First-principles data

With r²SCAN, we obtain for Y2NiPtAl4 in Amm2 an avg. Bader vol. (Y) of 16.0 Å^3, an avg. Bader vol. (Ni) of 26.9 Å^3, an avg. Bader vol. (Pt) of 36.0 Å^3 and an avg. Bader vol. (Al) of 13.2 Å^3.

Calculations on SrLaAgTe$_{3}$ (strontium lanthanum silver telluride) in #63 with r2SCAN+rVV10 yield an Ag 4d orbital occupancy per atom of 9.9, a centre of gravity of the occupied Ag 4d states with respect to the top of the valence band of -4.16 eV, a La 5d orbital occupancy per atom of 1.9, a La 4f orbital occupancy per atom of 0.2, a centre of gravity of the occupied La 4f states with respect to the top of the valence band of -1.14 eV and a Te 5s orbital occupancy per atom of 1.8.